We ran r2SCAN molecular dynamics on one impact of a neutral 5 eV Ar atom on graphite(0001) (incident at 45° from the normal, on a line that passes 1.47 Å from C at the top and 0.92 Å from C at the top, slab at 0 K, at the moment of the greatest force on the projectile) (remark: one trajectory, not a mean) and found that its force on the projectile is 5.6 eV/Å, its distance from the projectile to the nearest C atom is 2.35 Å and its depth of the projectile (below the host's highest atom, negative above it) is -2.05 Å. We ran r2SCAN on r2SCAN+rVV10 geometries on a surface O atom (bonded to 2 Hf, and to Hf of the adsorbate; 0.6 Å below the adsorbate-free surface's top heavy atom) beside the adsorbed product of the step O-H* + O-HfCl3* → (O)2HfCl2* + HCl (earlier: HfCl4 binds at O-H and loses Cl as HCl) on hydroxylated monoclinic HfO2(-111), with 2.3 terminal OH and 2.3 bridging OH per nm² (coverage 0.76 per nm²) (remark: the product may have lower forms) and found that its Bader charge of O (ground state) is -1.27 e and its Bader charge of O (with the core hole, counting its charge) is -0.77 e.